Calculated properties

r2SCAN run on Zr2Hf2O [P4/mmm, no. 123] finished: enthalpy of formation = -1.14 eV per atom